## Be + Cd system (two neutral atoms in free space), classical trajectories on the repulsive branch of the lowest potential curve found, at the stated c.m. energy
scalar-relativistic PBE0 results
remark: not checked against measurements
transport cross-section σ_tr at E = 100 eV: 2.37 Å²
transport cross-section σ_tr at E = 300 eV: 1.30 Å²
transport cross-section σ_tr at E = 1000 eV: 0.566 Å²
transport cross-section σ_tr at E = 3000 eV: 0.237 Å²

## 4H-silicon carbide, copper substitutional on silicon (Cu_{Si}), 4H structure, hexagonal Si lattice site, charge-neutral, spin moment 3 μ_B, orientation-averaged
r2SCAN + T-matrix and Boltzmann transport results
remark: this method missed its lab check; leaves out scattering by the defect's spin or reorientation
300 K lattice thermal conductivity at a defect density of 1E17 cm-3: 427 W m-1 K-1
phonon thermal conductivity at 300 K and a defect density of 1 × 10¹⁸ cm⁻³: 411 W m-1 K-1
phononic thermal conductivity at 300 K with 1 × 10¹⁹ defects per cubic centimetre: 340 W m-1 K-1
lattice thermal conductivity at 300 K for a defect concentration of 1 × 10²⁰ cm⁻³: 197 W m-1 K-1